Calculated properties

HSE06 run on Ta₄Sr₃O₁₂F₂ (#166) finished: calculated E_gap = 5.0 eV